Computed values

The (110) facet of MnFe3PtNi3 in P4mm (3.7 Å film) was studied in r2SCAN, where its electron work function equals 4.56 eV.
The (100) facet of Y2ScInN4 in Pmm2 (11.9 Å film) was studied in r2SCAN, where its theoretical band gap equals 1.54 eV.
Pt10In5Ga in P2/m was studied in LDA (remark: doubtful: it includes the strain energy of another functional's geometry), where its mixing enthalpy with respect to Pbam Pt5Ga3 and Pbam Pt5In3 equals 0.059 meV per atom.
A cadmium dopant on an aluminum site (site 1 of 2) in GaAl3As4 in I-42m (1 in 12) was studied in PBEsol (remark: doubtful), where its total magnetic moment per cell equals 0.159 μ_B and its largest single-site spin moment (m_max) equals 0.012 μ_B.